Simulation summary

the Tb(0001) (P6_3/mmc)/Zr3N4(100) (Pnma) interface was studied in r2SCAN+rVV10, where its shortest distance across equals 2.17 Å and its interface dipole equals -0.25 eV.

Within r2SCAN+rVV10, the Co2FeSi(100) (Fm-3m)/KH(100) (Fm-3m) interface is found to have a shortest distance across of 1.74 Å and an interface dipole of 3.95 eV.

Fd-3m LaRh2(110) on F-43m SiC(110) was studied in r2SCAN+rVV10, where its shortest distance across equals 2.12 Å and its interface dipole equals -1.45 eV.

the Hf(10-11) (P6_3/mmc)/Si3N4(10-10) (P31c) interface was studied in r2SCAN+rVV10, where its shortest distance across equals 2.08 Å and its interface dipole equals -1.86 eV.

Within r2SCAN+rVV10, the NiSi(001) (Pnma)/Sr2ZnN2(001) (I4/mmm) interface is found to have a shortest distance across of 1.73 Å and an interface dipole of 3.31 eV.

Within r2SCAN+rVV10, the SrPd2(110) (Fd-3m)/CeO2(110) (Fm-3m) interface is found to have a shortest distance across of 2.23 Å and an interface dipole of 0.21 eV.

Within r2SCAN+rVV10, the HfN(100) (Fm-3m)/InGaN2(010) (Pmc2_1) [wurtzite (10-10)] interface is found to have a shortest distance across of 2.07 Å and an interface dipole of -1.83 eV.

Within r2SCAN+rVV10, the Pd2B(010) (Pnnm)/ZnGeAs2(110) (I-42d) interface is found to have a shortest distance across of 2.09 Å and an interface dipole of -0.11 eV.

Within r2SCAN+rVV10, the HfRu(111) (Pm-3m)/Sb2Se3(100) (Pnma) interface is found to have a shortest distance across of 2.48 Å and an interface dipole of -0.99 eV.

the YPd3(100) (Pm-3m)/CaHI(001) (P4/nmm) interface was studied in r2SCAN+rVV10, where its shortest distance across equals 2.84 Å and its interface dipole equals 0.92 eV.

Within r2SCAN+rVV10, the HfC(100) (Fm-3m)/Sr3P4(110) (Fdd2) interface is found to have a shortest distance across of 1.81 Å and an interface dipole of 1.20 eV.

Within r2SCAN+rVV10, the ScAl3(100) (Pm-3m)/SiSe2(110) (Ibam) interface is found to have a shortest distance across of 2.76 Å and an interface dipole of 0.08 eV.

Within r2SCAN+rVV10, the Ti2GaN(0001) (P6_3/mmc)/CuGaSe2(110) (I-42d) interface is found to have a shortest distance across of 2.50 Å and an interface dipole of 0.65 eV.

Within r2SCAN+rVV10, the C(0001) (P6_3/mmc)/CuInO2(01-12) (R-3m) interface is found to have a shortest distance across of 2.88 Å and an interface dipole of -0.32 eV.

Within r2SCAN+rVV10, the WC(11-20) (P-6m2)/Ag2O3(010) (Fdd2) interface is found to have a shortest distance across of 1.31 Å and an interface dipole of -1.30 eV.

Within r2SCAN+rVV10, I41/amd Mo2N(001) on Ia-3 Sc2O3(100) is found to have a shortest distance across of 1.96 Å and an interface dipole of 1.46 eV.

Within r2SCAN+rVV10, P4/mmm NbIr(101) on Fm-3m CdO(100) is found to have a shortest distance across of 1.89 Å and an interface dipole of 0.73 eV.

Within r2SCAN+rVV10, the CuSe2(010) (Pnnm)/BaSnO3(110) (Pm-3m) interface is found to have a shortest distance across of 1.82 Å and an interface dipole of 0.29 eV.

Within r2SCAN+rVV10, Im-3m Nb(111) on P4/nmm LaOF(101) is found to have a shortest distance across of 2.05 Å and an interface dipole of 1.49 eV.

the RuO2(100) (P4_2/mnm)/ZrO2(111) (Fm-3m) interface was studied in r2SCAN+rVV10, where its shortest distance across equals 1.90 Å and its interface dipole equals 0.09 eV.

Within r2SCAN+rVV10, the AgScO2(11-20) (R-3m)/Ga2S3(010) (Cc) interface is found to have a shortest distance across of 1.87 Å.

Within r2SCAN+rVV10, the TiSe(10-10) (P6_3/mmc)/SiO2(001) (P4_32_12) interface is found to have a shortest distance across of 1.85 Å.

the TaO2(100) (P4_2/mnm)/Sr4As2O(001) (I4/mmm) interface was studied in r2SCAN+rVV10, where its shortest distance across equals 2.33 Å and its interface dipole equals 1.56 eV.

the LaNi2(110) (Fd-3m)/HfO2(110) (Fm-3m) interface was studied in r2SCAN+rVV10, where its shortest distance across equals 1.91 Å and its interface dipole equals 0.00 eV.